Simulation summary

SnHfTe3S (Pm, #6), neutral Te monovacancy (V_Te) (site 3 of 3), 24-atom cell by PBE+D3(BJ) → near-Fermi-level density of states (DOS, window half-width ≈ 0.4 eV) 0.318 states/eV per atom
SrMgHfTiO6 (Pmmm) by MACE-MPA-0 (machine-learned potential) → V/N 13 Å³ per atom
Ti, (0001)-oriented film, about 12 Å thick, with Zr for the outermost Ti by PBEsol → avg. NN distance r_NN 2.686 angstrom, vertical height h between the lowest and highest atoms 11.26 angstrom, first-neighbor distance from a substitutional site to the film's host atoms 2.816 angstrom
Rh3Cu (Pm-3m, #221) by PET-MAD-S 1.6 (machine-learned potential) → shear modulus (VRH average) 88.07 GPa, E_Hill 232.7 GPa, Γ-point frequency of the computational cell's topmost phonon branch 223.6 cm-1, enthalpy of mixing ΔH_mix with respect to pure Fm-3m rhodium and Fm-3m copper 83.16 meV atom⁻¹, Poisson's ratio (Voigt–Reuss–Hill average) 0.321, speed of sound (longitudinal, polycrystalline) 5.371 km/s
2H-CdI2, 2D form, 1 layer by PBE+D3(BJ) → CBM effective mass 0.47 m_e
Si2GeSn (P3m1), (11-20) surface, 6.1 Å film, hydrogen-capped by AM05 → computed E_gap 1.9 eV
ZrHf3S6Se2 (Cm, #8), neutral antisite S on the Se sublattice (S_Se) (site 2 of 2), 24-atom cell, from the pure elements by PBE+D3(BJ) → energy of formation -0.6 eV
MnS (Fm-3m, #225), Fe at the Mn position (Fe_Mn), 1 in 16 by PBEsol (remark: not the ground state) → lattice parameter a 4.942 angstrom, mean dopant–neighbour distance over the 6 closest atoms 2.446 angstrom, relative change in volume per atom -0.429 %
ordered PtSe1.5Te0.5 (P3m1, #156) by LDA → enthalpy of formation -0.3 eV atom⁻¹
TiZrPb2O6 (P4mm, #99), neutral O monovacancy (V_O) (next to 1 Zr), 30-atom cell, from the pure elements by LDA (remark: doubtful: it includes the strain energy of another functional's geometry) → energy of formation 5.4 eV
alpha-Bi2Mg3 (11-20) surface, 4.7 Å film by PBE → avg. NN distance r_NN 2.916 angstrom, z_max − z_min of the slab's atomic positions 3.031 angstrom, minimum interatomic distance 2.909 angstrom
D019 SnNi3 (0001) surface, 6.3 Å film by PBEsol (remark: doubtful) → near-Fermi-level density of states (DOS, window half-width ≈ 0.2 eV) 1.057 states/eV per atom
scheelite-type AgO4I (001) surface, 5.8 Å film by LDA (remark: doubtful: this method may have relaxed the cell to another structure than the given one) → surface formation energy 0.4 J/m^2
OsO2 (P42/mnm), P substituting for O, 1 in 16 by PBEsol → lattice parameter a 4.596 angstrom, c-axis lattice parameter 3.153 angstrom, mean dopant–neighbour distance over the 3 closest atoms 2.128 angstrom, relative change in volume per atom 4.301 %
In3GaAl2As6 (Pm) by PBEsol (remark: doubtful: the gap is so narrow that the bands may be inverted) → directionally averaged hole effective mass (harmonic mean) 0.063 m_e
NbTiGe2Si2 (100) surface (C2, #5), 6.4 Å film by PBE → work function 4.2 eV
SnHfS4 (110) surface (Imma, #74), 7.7 Å film by PBE → EA 5.3 eV
ordered Sc0.5Al0.5N (11-20) surface (R3m, #160), 9.8 Å film by PET-OMAD-S (machine-learned potential) → surface formation energy 1.5 J/m^2
ordered MoS0.5Se1.5 (Cm, #8), 2D form, 3 layers by optB88-vdW → directionally averaged hole effective mass (harmonic mean) 1.070 m_e
ordered Ga0.25Al0.75N (C222, #21), neutral Al monovacancy (V_Al) (site 2 of 2), under -2.4% of biaxial strain in the (110) plane ({100} on the underlying cubic axes), 32-atom cell, from the pure elements by PBEsol (remark: doubtful: the cell, or its vacuum, may be too small for this result) → energy of formation 8.8 eV
Cu2LaSi2 (I4/mmm, #139), Co at the Cu position (Co_Cu), 1 in 10 by PBE → substitutional energy -0.1 eV
ordered Sn0.2Si0.8C (Cm, #8) by HSE06 → computed E_gap 1.8 eV
antifluorite Rb2S (111) surface, 4.5 Å film by PBE+D4 → computed min. direct gap 1.919 eV
Sr2Ge (010) surface (Pnma, #62), 7.7 Å film by PBEsol → work function 2.9 eV
IrTiSi2 (P21/m, #11) by PBEsol → V/N 14 Å³ per atom
CuGaPCl (R3m), (11-20) surface, 7.7 Å film by revPBE+D3(BJ) → EA 3.3 eV
InSb-I (110) surface, 7.0 Å film by LDA → EA 4.6 eV [experiment: electron affinity = 4.59 eV (single crystal, (110) face, photoelectric threshold minus gap)]
SnPbTe2 (P4/mmm, #123) by SevenNet-l3i5 (machine-learned potential) → enthalpy of formation -0.4 eV atom⁻¹
tetragonal AgI (P4/nmm, #129), 2D form, 3 layers by PBE+D4 → ionization potential (IP) 5.4 eV
TaSiC2 (P63mc, #186), P at the C position (P_C) (next to 3 Si and 1 Ta), 1 in 16 by PBEsol → lattice parameter a 3.212 angstrom, c-axis lattice parameter 11.19 angstrom, mean dopant–neighbour distance over the 4 closest atoms 2.258 angstrom, relative change in volume per atom 2.871 %
CsCl-type SiCo (Pm-3m, #221), Pt at the Co position (Pt_Co), 1 in 16 by r2SCAN → maximum spin magnetic moment on a single atom 1.038 μ_B
MoHfP2 (Imm2, #44) by PBEsol → near-Fermi-level density of states (DOS, window half-width ≈ 0.2 eV) 0.194 states/eV per atom, average electron speed at the Fermi level 3.087 10⁵ m/s